{"compound": "amorphous Ga-Zn oxide (Ga:Zn = 5:1)", "system": "O atom (bonded to 3 Ga at 1.84 to 1.86 Å) (the lower in coupling of 2 such), defect-free, quenched sample 6", "method": "LAK on r²SCAN geometries", "remark": "such values missed their lab check; a learned potential made the glass", "¹⁷O quadrupole coupling constant (C_Q) [MHz]": 5.68}
{"compound": "amorphous In-Ga oxide (In:Ga = 1:2)", "system": "O atom (bonded to 1 In and 2 Ga; to 2 In and 2 Ga without the defect; 1.82 Å from the defect) at an O vacancy (charge +2; the missing O was bonded to 1 In and 2 Ga; nearest metals Ga at 2.1 Å, In at 2.1 Å, Ga at 2.2 Å, Ga at 2.6 Å and Ga at 3.4 Å)", "method": "r2SCAN", "remark": "such values missed their lab check; a learned potential made the glass", "¹⁷O quadrupole coupling constant (C_Q) [MHz]": 4.50, "quadrupole asymmetry parameter η": 0.15}
{"compound": "amorphous Ga-Zn oxide (Ga:Zn = 2:1)", "system": "O atom (bonded to 2 Ga and 1 Zn; 2.83 Å from the defect) at an O vacancy holding one H (charge +1; as H on metal; the missing O was bonded to 2 Ga and 1 Zn; nearest metals Ga at 1.6 Å, Zn at 2.4 Å, Ga at 2.4 Å, Ga at 3.1 Å and Ga at 3.1 Å)", "method": "HSE06 on r²SCAN geometries", "remark": "such values missed their lab check; a learned potential made the glass", "¹⁷O quadrupole coupling constant (C_Q) [MHz]": 6.04}
{"compound": "amorphous In-Ga oxide (In:Ga = 1:5)", "system": "O atom (bonded to 2 In and 1 Ga; to 2 In and 2 Ga without the defect; 2.63 Å from the defect) at an O vacancy (charge +2; the missing O was bonded to 3 Ga; nearest metals Ga at 1.6 Å, Ga at 2.0 Å, Ga at 2.1 Å, In at 2.9 Å and Ga at 3.6 Å)", "method": "LAK on r²SCAN geometries", "remark": "such values missed their lab check; a learned potential made the glass", "¹⁷O quadrupole coupling constant (C_Q) [MHz]": 3.22}
{"compound": "amorphous In-Ga-Zn oxide (In:Ga:Zn = 3:2:1)", "system": "O atom (bonded to 1 In, 1 Ga and 1 Zn; 2.57 Å from the defect) at an O vacancy (charge 0; the missing O was bonded to 1 In, 1 Ga and 1 Zn; nearest metals In at 1.8 Å, Ga at 2.5 Å, Zn at 2.6 Å, Zn at 2.7 Å and In at 3.3 Å)", "method": "HSE06 on r²SCAN geometries", "remark": "such values missed their lab check; a learned potential made the glass; it may ionize in a larger cell", "¹⁷O quadrupole coupling constant (C_Q) [MHz]": 5.32}
{"compound": "amorphous InZnO_x (In/Zn = 2/1)", "system": "O atom (bonded to 3 In and 1 Zn at 2.00 to 2.55 Å), undefected host, quenched structure no. 7", "method": "r²SCAN with semicore states", "remark": "such values missed their lab check; a learned potential made the glass", "¹⁷O quadrupole coupling constant (C_Q) [MHz]": 2.74}
{"compound": "amorphous 1:4:1 indium-gallium-zinc oxide", "system": "O atom (bonded to 1 In and 2 Ga at 1.81 to 2.09 Å), undefected host, quenched structure no. 8", "method": "LAK on r²SCAN geometries", "remark": "such values missed their lab check; a learned potential made the glass", "¹⁷O quadrupole coupling constant (C_Q) [MHz]": 4.23}
{"compound": "amorphous InGaZnO4 (cooled at 3 K/ps)", "system": "O atom (bonded to 2 In and 2 Ga; to 2 In and 1 Ga without the defect; 3.20 Å from the defect) at an O vacancy (charge 0; the missing O was bonded to 2 In and 2 Zn; nearest metals In at 1.9 Å, In at 1.9 Å, Zn at 2.2 Å, Zn at 2.3 Å and Ga at 3.4 Å)", "method": "LAK on r²SCAN geometries", "remark": "such values missed their lab check; a learned potential made the glass; the sign means little, as η is near 1", "¹⁷O quadrupole coupling constant (C_Q) [MHz]": -2.92}
{"compound": "amorphous 2:1:3 indium-gallium-zinc oxide", "system": "O atom (bonded to 2 In and 1 Zn; 3.29 Å from the defect) at an O vacancy holding two H (charge +2; as one H on metal and a hydroxyl; the missing O was bonded to 4 In; nearest metals In at 2.2 Å, In at 2.2 Å, In at 2.5 Å, Zn at 3.0 Å and In at 3.1 Å)", "method": "HSE06 on r²SCAN geometries", "remark": "such values missed their lab check; a learned potential made the glass; includes a lasting rearrangement of the glass", "¹⁷O quadrupole coupling constant (C_Q) [MHz]": 4.90}
{"compound": "amorphous In-Zn oxide (In:Zn = 5:1)", "system": "O atom (bonded to 3 In; 2.88 Å from the defect) at interstitial H (charge +1; as a hydroxyl; nearest metals In at 2.5 Å, In at 2.6 Å, In at 2.7 Å, In at 2.8 Å and Zn at 2.9 Å)", "method": "LAK on r²SCAN geometries", "remark": "such values missed their lab check; a learned potential made the glass", "¹⁷O quadrupole coupling constant (C_Q) [MHz]": 4.68}
{"compound": "am-In2O3", "system": "O atom (of a hydroxyl; neighbours In at 2.23 Å (which has 5 O), In at 2.27 Å (6 O), In at 2.42 Å (6 O); H at 0.993 Å; 0.99 Å from the defect) at interstitial H (charge -1; as a hydroxyl; nearest metals In at 2.6 Å, In at 2.7 Å, In at 2.7 Å, In at 2.8 Å and In at 2.9 Å)", "method": "r2SCAN", "remark": "such values missed their lab check; a learned potential made the glass; it may ionize in a larger cell; metals trap two of the electrons, and in HSE06 such forms are almost never as stable as charge +1; includes a lasting rearrangement of the glass", "¹⁷O quadrupole coupling constant (C_Q) [MHz]": -3.80, "quadrupole asymmetry parameter η": 0.08}
{"compound": "amorphous In-Ga-Zn oxide (In:Ga:Zn = 2:3:1)", "system": "O atom (bonded to 2 In and 2 Ga; 2.70 Å from the defect) at interstitial H (charge -1; as a hydroxyl; nearest metals Ga at 2.4 Å, Ga at 2.5 Å, In at 2.6 Å, Ga at 2.7 Å and In at 2.9 Å)", "method": "HSE06 on r²SCAN geometries", "remark": "such values missed their lab check; a learned potential made the glass; it may ionize in a larger cell; metals trap two of the electrons, and in HSE06 such forms are almost never as stable as charge +1; the sign means little, as η is near 1", "¹⁷O quadrupole coupling constant (C_Q) [MHz]": 3.25}
{"compound": "amorphous In-Ga-Zn oxide (In:Ga:Zn = 5:1:6)", "system": "O atom (bonded to 3 In and 1 Zn; 3.28 Å from the defect) at an O vacancy holding one H (charge +1; as H on metal; the missing O was bonded to 3 In and 1 Zn; nearest metals Zn at 2.0 Å, In at 2.3 Å, In at 2.4 Å, In at 2.8 Å and In at 2.8 Å)", "method": "LAK on r²SCAN geometries", "remark": "such values missed their lab check; a learned potential made the glass", "¹⁷O quadrupole coupling constant (C_Q) [MHz]": -1.80}
{"compound": "amorphous GaZnO_x (Ga/Zn = 1/1)", "system": "O atom (bonded to 2 Ga and 1 Zn; 2.97 Å from the defect) at interstitial H (charge -1; as a hydroxyl; nearest metals Zn at 2.5 Å, Ga at 2.5 Å, Zn at 2.5 Å, Ga at 2.6 Å and Ga at 3.0 Å)", "method": "r2SCAN", "remark": "such values missed their lab check; a learned potential made the glass; metals trap two of the electrons; includes a lasting rearrangement of the glass", "¹⁷O quadrupole coupling constant (C_Q) [MHz]": 5.13, "quadrupole asymmetry parameter η": 0.30}
{"compound": "amorphous In-Ga oxide (In:Ga = 2:1)", "system": "O atom (bonded to 1 In and 2 Ga at 1.83 to 2.31 Å), defect-free, quenched sample 4", "method": "LAK on r²SCAN geometries", "remark": "such values missed their lab check; a learned potential made the glass", "¹⁷O quadrupole coupling constant (C_Q) [MHz]": 4.84}
{"compound": "amorphous 1:1:4 indium-gallium-zinc oxide", "system": "O atom (bonded to 4 Zn; 3.07 Å from the defect) at an O vacancy holding one H (charge -1; as H on metal; the missing O was bonded to 1 Ga and 2 Zn; nearest metals Zn at 1.4 Å, Ga at 1.8 Å, Zn at 2.0 Å, Zn at 3.4 Å and In at 3.6 Å)", "method": "HSE06 on r²SCAN geometries", "remark": "such values missed their lab check; a learned potential made the glass; it may ionize in a larger cell; metals trap two of the electrons, and in HSE06 such forms are almost never as stable as charge +1", "¹⁷O quadrupole coupling constant (C_Q) [MHz]": 2.51}